{"compound": "Si(CH₃)(OC(CF₃)(CHC(CF₃)(O))) on a (111)-oriented copper surface", "method": "rev-vdW-DF2", "nearest surface Cu distance from adsorbate Si [angstrom]": 2.28, "nearest surface Cu distance from adsorbate C [angstrom]": 2.07, "nearest surface Cu distance from adsorbate O [angstrom]": 2.12, "d_C–Si of the adsorbed species [angstrom]": 1.87, "d_Si–O of the adsorbed species [angstrom]": 1.66, "d_max(O-C) within the adsorbate [angstrom]": 1.42}